Simulation summary

crystal; symmetry; system; theory; density of states within about 0.4 eV of the Fermi level [states/eV per atom]
orthorhombic W₇Mo₅; No. 65; substitutional vanadium on the W site (site 2 of 3), substitution level 1/14; r2SCAN+D3(BJ); 0.495